Simulation summary

- Nb₂AlLi₇O₁₀ in P1̄, no. 2: r²SCAN bulk modulus 109 GPa
- Al₂Hf₇C₅ in R3̄m, no. 166, (101̄1) surface plane: r²SCAN surface energy 2.32 J/m²
- OsCuO₄ in Cmmm, no. 65: HSE largest atomic moment 0.74 μB, magnetisation 0.00 T, lead of parallel spins over the best other order -6 meV per magnetic atom
- RhSiSe₃ in R3̄, no. 148: r2SCAN+rVV10 density 5.75 g/cm³, energy above competing phases 51 meV/atom, cohesive energy 4.25 eV/atom
- Ti₁₂Zr₄PdPb₁₅O₄₈ in Cm, no. 8: r2SCANh net magnetic moment 0.00 μB per atom
- ScWC2 in P63/mmc, (11-28) surface: r²SCAN work function 4.05 eV
- A15 elemental tantalum: r²SCAN shear modulus 70 GPa, Young's modulus 188 GPa [expt.: Ta (Im-3m): shear modulus 69 GPa (annealed), Young's modulus 186 GPa (wire)]
- FeTi₂Si₂ in C2/m, no. 12: r²SCAN formation energy -0.65 eV per atom
- ReIr3 in P63/mmc, (30-31) surface: r²SCAN surface energy 3.01 J/m²
- Co₅K₃O₁₀ in C222₁, no. 20, (001) surface plane: r2SCAN+U+rVV10 (remark: may be polar) surface energy 1.60 J/m²
- Al₅Zn₆Mg₄Li₄NaTe₂₀ in I4̄, no. 82: r²SCAN bulk modulus 38 GPa
- Pd4GaAl4 in R-3m: RPBE (remark: −0.75 eV on another face) adsorption energy of CO by RPBE -0.53 eV
- CaY7Ag2GeSi6As3 in Cm: r²SCAN density 5.03 g/cm³, energy above competing phases 30 meV/atom, cohesive energy 4.85 eV/atom, states at Fermi level 0.29 per eV per atom
- Al₂C in P6₃/mmc, no. 194: HSE06 with spin-orbit coupling excess of the least direct gap over the band gap by HSE06 with spin-orbit coupling 0.78 eV, narrowing of HSE06's band gap by spin-orbit coupling 0.00 eV
- Cd14SnTe16 in Cm, (11-1) surface: r2SCAN+rVV10 (remark: may be polar) surface energy 0.39 J/m²
- Mn₁₁Na₄O₂₄ in C2/m, no. 12: r2SCAN+U density 3.74 g/cm³, energy above competing phases 25 meV/atom